crystal & case & method & remark & result \\
\hline
amorphous InGaZnO4 & Ga atom (bonded to 4 O; 3.90 Å from the defect) at interstitial H (charge -1; as a hydroxyl; nearest metals Zn at 2.6 Å, Zn at 2.7 Å, In at 2.7 Å, In at 2.9 Å and Zn at 3.4 Å) & r2SCAN & such values missed their lab check; a learned potential made the glass; it may ionize in a larger cell; metals trap two of the electrons, and in HSE06 such forms are almost never as stable as charge +1 & ⁷¹Ga C_Q -11.9 MHz; asymmetry parameter of the nuclear quadrupole interaction 0.65 \\
the gas-phase dissociation PF5 → PF4 + F & - & PBE0-D3(BJ)//ωB97X-D3(BJ) & not checked against measurements & bond dissociation energy D_0 5.36 eV \\
hydroxylated (0001) surface of α-Al2O3 with a bridging OH density of 15.3 nm⁻² & Hf atom (bonded to 4 O, and to O of the surface) of intact adsorbed Hf(OEt)4, coverage = 0.73/nm2 & r2SCAN on r2SCAN+rVV10 geometries & - & Bader effective charge of hafnium in the ground state 2.60 e; final-state partial charge on Hf from Bader analysis, including the charge of the core hole 2.73 e; number of electrons gained by the adsorbate on core-hole formation from Bader analysis, which overestimates the charge transfer 0.16 \\
surface-bound NH on the (10-15) facet of ruthenium & slab area 1.35 × 10⁻¹⁴ cm² per cell & rev-vdW-DF2 & - & Φ at 0.7 adsorbates per nm² 4.71 eV; average Bader charge per adsorbate at a coverage of 0.7 nm⁻² -0.65 e; Φ at 3.0 adsorbates per nm² 4.28 eV; average Bader charge per adsorbate at a coverage of 3.0 nm⁻² -0.68 e; Φ at 5.9 adsorbates per nm² 3.79 eV; average Bader charge per adsorbate at a coverage of 5.9 nm⁻² -0.69 e \\
a-SiO2 (4.1 OH/nm²) & reaction O-H* + Hf(NMe2)4 → O-Hf(NMe2)3* + HNMe2 (Hf(NMe2)4 = tetrakis(dimethylamido)hafnium) at a full inhibitor layer of tris(dimethylamino)(methyl)silane (bound by SiMe(NMe2)3 + H* → SiC5H15N2* + C2H7N; 1.4 per nm²), 10 Pa gas pressure, 1.45 nm² cell & transition-state theory on HSE06-D3(BJ)//r2SCAN+rVV10 & not checked against measurements; one patch of a glass that a learned potential made; the slab has a lower form; with estimated vibrations & log₁₀ of the net reaction rate per surface site (s⁻¹) at 150 °C, side reactions ignored -2.7; log₁₀ of the net reaction rate per surface site (s⁻¹) at 250 °C, side reactions ignored -3.3; log₁₀ of the net reaction rate per surface site (s⁻¹) at 350 °C, side reactions ignored -3.6 \\
hydroxylated monoclinic HfO2(-111), with 2.3 terminal OH and 2.3 bridging OH per nm² & band of the skeletal bend at C bonded to two C and N (mixed with the bend of CH bonded to two C; the highest in wavenumber of 4 such; one mode per cell) at the reacting site after the step OH* + aniline → NHPh* + H2O, 1.3 nm² cell & r2SCAN+rVV10 & the product may have lower forms & participation of the named motion in the band 50 % \\
one Cu atom on suspended single-layer 1H-MoSe2 with a vacancy cluster of one Mo plus three nearest-neighbour Se atoms, cut from the top face & deposited from above, final relaxed position, 77 atoms in the periodic sheet & r2SCAN+rVV10 & - & HOMO energy referenced to vacuum at the atom-bearing face -5.34 eV; LUMO energy relative to the vacuum level on the atom's side -4.98 eV \\
one Fe atom on free-standing monolayer 1H-TaS2 with O in place of one S of the upper face & - & r2SCAN+rVV10 on rev-vdW-DF2 geometries & this method missed its lab check; the path crosses beside the opening; noisy, as this method makes the sheet falsely magnetic & E_TS (through-sheet penetration, free atom = 0) -1.40 eV; saddle-point energy for permeation through the sheet, relative to an adatom on the pristine sheet 2.56 eV \\
CH3OH* → CH2OH* + H* on Mo(110) precovered with 7.1 F/nm² & slab area 1.12 × 10⁻¹⁴ cm² per cell & rev-vdW-DF2 & the barrier may be too high, as the path starts above the reactants' lowest state; the layer rearranges into a higher form than its reference, and a lower one may exist & C-H separation at the saddle point for the dissociating bond 1.50 Å; imaginary frequency of the transition state (magnitude, rigid slab) 1019 cm^-1; net Bader charge of the adsorbate at the transition state -0.28 e; ZPE(TS) − ZPE(reactant state) -0.18 eV \\
NH2NH* → NH2* + NH* on Rh(111) & - & r2SCAN+rVV10//rev-vdW-DF2 & not checked against measurements; the slab's lower magnetic state isn't used & reaction energy with each species adsorbed separately -1.28 eV \\
the reaction acac* → CH3C(O)CC(CH3)O* + H* on Ir(111) & acac: acetylacetonate & optB88-vdW//rev-vdW-DF2 & not checked against measurements & reaction energy with each species adsorbed separately -0.36 eV \\
diamond (carbon) & manganese substitutional, charge -1, no free-carrier scattering, 1e20 defects/cm³ & PBEsol (partly with r2SCAN force constants) + T-matrix and Boltzmann transport & the same calculation in r2SCAN missed its lab check on dopants that give free carriers; from a small supercell, whose images affect the defect strongly & lattice thermal conductivity reduction at 300 K 74 %; Δ(1/κ) at 300 K 1.2 m K/kW \\
a regular Zn-O bond near the interface of amorphous HfO2 on amorphous InGaZnO4 & 0.4 Å into the amorphous HfO2 from interface 1, total charge 0, reaction: Zn-O + H2 → Zn-H + H-O & RPBE & one path at one site in one model; the reactants have a lower arrangement; the products have a lower arrangement; not checked against measurements & ΔE_rxn 0.29 eV \\
clean (111)-oriented platinum surface & one impact of a neutral 6.8 eV Xe atom, polar angle of incidence 45°, impact parameters of 1.09 Å and 1.00 Å with respect to two first-layer Pt atoms, surface temperature 0 K, depth counted downward from the top host atom & r2SCAN molecular dynamics & one trajectory, not a mean & depth z of the projectile 118.5 fs into the simulation -1.94 Å; depth z of the projectile 142 fs into the simulation -2.01 Å; depth z of the projectile 200 fs into the simulation -2.71 Å; depth z of the projectile 227.9 fs into the simulation -3.10 Å; depth z of the projectile 255.7 fs into the simulation -3.49 Å; depth z of the projectile 311.6 fs into the simulation -4.26 Å \\
an adlayer of atomic Al on Cu(111) & 0.9 nm² cell & optB88-vdW//rev-vdW-DF2 & not checked against measurements & integral formation energy per adsorbate at 1.1 nm⁻², Al(s) reference 0.14 eV; integral formation energy per adsorbate at 13.3 nm⁻², Al(s) reference -0.39 eV; integral formation energy per adsorbate at 15.5 nm⁻², Al(s) reference -0.29 eV; integral formation energy per adsorbate at 17.7 nm⁻², Al(s) reference -0.19 eV \\
isolated slab of 6 cation layers cleaved from bulk rutile TiO2 (P42/mnm) along the (101) plane & 2×1 cell, with 1 × (O replaced by 2 F) on each face per 50 Å² cell & r2SCAN+rVV10 & not checked against measurements & surface stress component parallel to the 9.17 Å lattice vector (positive = tensile) -0.02 N/m; surface stress σ_s perpendicular to the 9.17 Å cell vector (negative if compressive) 0.18 N/m; magnitude of the shear component of the surface stress along the 9.17 Å axis 0.03 N/m \\
the reaction HCO* → CH* + O* on Al-terminated RuAl(100) & - & rev-vdW-DF2 & not checked against measurements & reaction energy with each species adsorbed separately -0.51 eV \\
SiC (polytype 4H, P63mc) with 7.6×10²⁰ cm⁻³ of Ge impurities at 1.56% occupancy of the C sublattice & periodic array of neutral dopants, site beside 4 Si (quasi-cubic), at the undoped r2SCAN lattice, a competing form, moved to the site beside 4 Si (hexagonal), site symmetry 3m & r2SCAN & not checked against measurements & energy referenced to the most stable defect geometry with local symmetry 3m 0.01 eV; average distance from Ge to its nearest neighbors 2.160 Å; shortest Ge nearest-neighbor distance 2.156 Å; length of the longest bond between germanium and its nearest neighbours 2.174 Å; Ge displacement from the substitutional site 0.00 Å \\
c-silicon & magnesium interstitial (Mg_i), spin magnetic moments of 1 and 0 μB in charge states +1 and 0, respectively & HISS & depends on the cell's size; such values missed their lab check & relaxation energy in charge state +1, from the equilibrium geometry of charge state 0 0.00 eV; S_HR in charge state +1, from the geometry of charge state 0 0.09; effective vibrational quantum ħΩ at charge +1 along the generalized coordinate Q between charge states +1 and 0 35 meV; relaxation energy in charge state 0, from the equilibrium geometry of charge state +1 0.00 eV; S_HR in charge state 0, from the geometry of charge state +1 0.094; effective vibrational quantum ħΩ at charge 0 along the generalized coordinate Q between charge states +1 and 0 34 meV \\
β-Si3N4(0001) slab capped with 6.0 OH/nm² and 6.0 NH/nm² & etch step (*N)2SiF2 + HF(g) + NH3(g) → (*N)SiF3 + *NH + NH3(g) (HF breaking the Si-N back bond, with NH3 as the proton's relay; once the site has reacted with 1 HF; the site also has a dative bond to *NH2), simulation box with 1.50 nm² in-plane area & RPBE//r2SCAN+rVV10 & not checked against measurements; other bonds change too; the surface is metastable, as it has a lower form & ΔE_rxn (separated reactants → separated products, best site found) -1.78 eV \\